Pm-3m ErMg(100) on Pmc21 ScAlN2(010) [wurtzite (10-10)] was studied in r2SCAN+rVV10 with HSE06 band edges (remark: this method failed a lab check: a barrier's change between two metals on one substrate; 4f levels left out), where its electron barrier height equals 1.37 eV and its hole barrier height equals 2.84 eV.
Ni3Si deposited on Si(001), with Ca segregated at the interface was studied in r2SCAN with HSE06 band edges (remark: this method failed its lab check), where its electron barrier height equals 0.33 eV and its hole barrier height equals 0.79 eV.
Within r2SCAN with hybrid band edges, amorphous Al1O1.29N0.14 on GaSb (remark: a learned potential made the glass; this method failed its lab check) is found to have a conduction-band offset (insulator minus the semiconductor) of 2.209 eV and a valence-band offset (semiconductor minus the insulator) of 3.754 eV.
NbIr deposited on GaN(000-1) was studied in r2SCAN with HSE06 band edges (remark: this method failed its lab check), where its electron barrier height equals 0.55 eV and its hole barrier height equals 2.60 eV.
Within r2SCAN with HSE06 band edges, V3Pt on InP(001) (remark: this method failed its lab check) is found to have an electron barrier height of 0.49 eV and a hole barrier height of 0.84 eV.
Within r2SCAN+rVV10 with HSE06 band edges, the Al(111)/1L PdSe2 contact (remark: the sheet didn't stay whole; this method failed a lab check: a barrier's change between two contacts, against spectra) is found to have an electron barrier height of 0.87 eV and a hole barrier height of 1.375 eV.
Within r2SCAN+rVV10 with HSE06 band edges, RbPrSe2(0001) contacted by Zr(0001) (remark: this method failed a lab check: a barrier's change between two metals on one substrate; 4f levels left out) is found to have an electron barrier height of 2.42 eV and a hole barrier height of 0.09 eV.
Within r2SCAN with hybrid band edges, GaN with an Al0.6La0.4O0.91N0.39 overlayer (remark: a learned potential made the glass; this method failed a lab check: barrier for electrons) is found to have a conduction-band offset (insulator minus the semiconductor) of 1.684 eV.
Within r2SCAN with HSE06 band edges, ZrSi on Si(001), with segregated W (remark: this method failed its lab check) is found to have an electron barrier height of 0.48 eV and a hole barrier height of 0.64 eV.
ScRu deposited on α-Ga2O3(0001) was studied in r2SCAN with HSE06 band edges (remark: this method failed its lab check), where its electron barrier height equals -0.19 eV and its hole barrier height equals 4.81 eV.
Within r2SCAN+rVV10 with HSE06 band edges, SrTe(100) contacted by Ta(100) (remark: this method failed a lab check: a barrier's change between two metals on one substrate) is found to have an electron barrier height of 0.05 eV and a hole barrier height of 2.15 eV.
Yb deposited on AlGaN2(000-1) was studied in r2SCAN with HSE06 band edges (remark: this method failed its lab check), where its electron barrier height equals 1.52 eV and its hole barrier height equals 2.67 eV.
Zr-terminated CaZrO3(010) (orthorhombic perovskite structure) covered by Mo(110) was studied in r2SCAN+rVV10 with HSE06 band edges, where its electron barrier height equals 1.71 eV.
Within r2SCAN with HSE06 band edges, Pd5In3 on InP(001) (remark: this method failed its lab check) is found to have an electron barrier height of 0.40 eV and a hole barrier height of 0.93 eV.
InN(10-10) contacted by PtSi(011) was studied in r2SCAN+rVV10 with HSE06 band edges (remark: this method failed a lab check: a barrier's change between two metals on one substrate), where its electron barrier height equals -0.80 eV and its hole barrier height equals 1.49 eV.
Within r2SCAN with HSE06 band edges, Sc3CoC4 deposited on O-terminated diamond(001) (remark: this method failed its lab check) is found to have an electron barrier height of 3.83 eV and a hole barrier height of 1.46 eV.